Calculated properties

With MACE-MPA-0+D3(BJ) (machine-learned potential), we obtain for Sr2ZnPBi (Cmc21, no. 36) a shear modulus (Hill average) of 22.40 GPa, a Young's modulus (Hill average) of 57.15 GPa and a Poisson's ratio (Hill average) of 0.276.